Compound	Case	Theory	Remark	Result
ruthenium-containing Σ = 3 (112)[1-10] symmetrical tilt boundary in face-centred cubic Cu	taking the place of copper atoms, 6.39 solute atoms per square nanometre	PBEsol + Landauer transport	the same calculation in r2SCAN missed its lab check on pure metals' clean boundaries; may not be converged	solute-induced increase in specific grain boundary resistance 0.375 fΩ m²; AR 0.479 fΩ m²; ⟨R⟩, average electron reflection probability 35.1 %; Landauer conductance per unit area 0.7329 ×10¹⁵ S/m²
Co at the (11-24)[1-100] symmetric tilt grain boundary in hcp Ru	substituting for Ru, 3.1 solute atoms per nm²	r2SCAN + Landauer transport	this method missed its lab check on pure metals' clean boundaries; the functionals differ widely on the added resistance; what a magnetic solute adds depends strongly on the functional; the functionals differ on the solute's moment; may not be converged	solute-induced increase in specific grain boundary resistance 0.054 fΩ m²; AR 0.797 fΩ m²; ⟨R⟩, average electron reflection probability 58.4 %; Landauer conductance per unit area 0.7329 ×10¹⁵ S/m²
C at the asymmetric 33.6° grain boundary (-2 -13 5)/(-3 -3 2) (Σ33) in bcc Mo	lowest-energy configuration from the search, coverage 2.86 nm⁻²	LAK + Landauer transport	the same calculation in r2SCAN missed its lab check on pure metals' clean boundaries; a lower structure may exist	solute-induced increase in specific grain boundary resistance 0.182 fΩ m²; AR 1.07 fΩ m²; average electron reflection coefficient, incident from the (-2 -13 5) grain 55.8 %; average electron reflection coefficient, incident from the (-3 -3 2) grain 55.4 %; Landauer conductance per unit area 0.5205 ×10¹⁵ S/m²
Ta solute at the Rh Σ5(210)[001] STGB (fcc)	taking the place of rhodium atoms, 3.1 solute atoms per square nanometre	LAK + Landauer transport	the same calculation in r2SCAN missed its lab check on pure metals' clean boundaries; may not be converged	solute-induced increase in specific grain boundary resistance 0.17 fΩ m²; AR 0.472 fΩ m²; ⟨R⟩, average electron reflection probability 52.8 %; Landauer conductance per unit area 1.119 ×10¹⁵ S/m²
substitutional Ta on Ru sites at the Σ3 (112)[1-10] STGB in CsCl-structured RuAl	4.59 solute atoms/nm²	LAK + Landauer transport	the same calculation in r2SCAN missed its lab check on pure metals' clean boundaries; the solute changed the boundary's structure; may not be converged	solute-induced increase in specific grain boundary resistance 1.11 fΩ m²; AR 1.81 fΩ m²; ⟨R⟩, average electron reflection probability 71.2 %; Landauer conductance per unit area 0.3932 ×10¹⁵ S/m²
substitutional Si on Ni sites at the Σ3 (112)[1-10] STGB in CsCl-structured NiAl	1.24 solute atoms/nm²	PBEsol + Landauer transport	the same calculation in r2SCAN missed its lab check on pure metals' clean boundaries; may not be converged	solute-induced increase in specific grain boundary resistance 0.071 fΩ m²; AR 0.352 fΩ m²; ⟨R⟩, average electron reflection probability 27.0 %; Landauer conductance per unit area 0.7671 ×10¹⁵ S/m²